Task: estimate the r²SCAN result for tricobalt tetrasulfide in No. 227.
Answer: root-mean-square displacement of Co along one axis at 0 K 0.038 Å and root-mean-square displacement of S along one axis at 0 K 0.045 Å

Q: What does r²SCAN give for potassium hydrogen sulfide in No. 11?
A: The root-mean-square displacement of K along one axis at 0 K is 0.070 Å, the root-mean-square displacement of H along one axis at 0 K is 0.191 Å and the root-mean-square displacement of S along one axis at 0 K is 0.072 Å.

Task: estimate the r²SCAN result for LiEuO2 (lithium europium oxide) in No. 62.
Answer: root-mean-square displacement of Li along one axis at 0 K 0.087 Å, root-mean-square displacement of Eu along one axis at 0 K 0.033 Å and root-mean-square displacement of O along one axis at 0 K 0.060 Å

Q: What does r²SCAN give for ZnIn2SnP4 (zinc indium tin phosphide) in No. 121?
A: The root-mean-square displacement of Zn along one axis at 0 K is 0.048 Å, the root-mean-square displacement of In along one axis at 0 K is 0.040 Å, the root-mean-square displacement of Sn along one axis at 0 K is 0.038 Å and the root-mean-square displacement of P along one axis at 0 K is 0.049 Å.

Q: What does r²SCAN give for Ba2AlH7 in C2/c?
A: The root-mean-square displacement of Ba along one axis at 0 K is 0.040 Å, the root-mean-square displacement of Al along one axis at 0 K is 0.055 Å and the root-mean-square displacement of H along one axis at 0 K is 0.145 Å.

Task: estimate the r²SCAN result for SnO2 in Pbcn.
Answer: root-mean-square displacement of Sn along one axis at 0 K 0.029 Å and root-mean-square displacement of O along one axis at 0 K 0.053 Å

Task: estimate the r²SCAN result for B4C3Ni4Y3 in No. 139.
Answer: root-mean-square displacement of Y along one axis at 0 K 0.035 Å, root-mean-square displacement of Ni along one axis at 0 K 0.038 Å, root-mean-square displacement of B along one axis at 0 K 0.059 Å and root-mean-square displacement of C along one axis at 0 K 0.055 Å

Q: What does r²SCAN give for KErO2 (potassium erbium oxide) in No. 166?
A: The root-mean-square displacement of K along one axis at 0 K is 0.056 Å, the root-mean-square displacement of Er along one axis at 0 K is 0.030 Å and the root-mean-square displacement of O along one axis at 0 K is 0.056 Å.